compound	symmetry	functional	superconducting pairing gap [meV]	relative spread of the superconducting gap [%]	London penetration depth λL [nm]	SC coherence length (ξ) [nm]	renormalized Sommerfeld coefficient γ0(1 + λep) [mJ/(K² mol of formula units)]	density of states at the Fermi level for both spins [per eV per atom]
Mo3B	Cmcm	DFT (r2SCAN)	1.5	33	61	29	11	0.63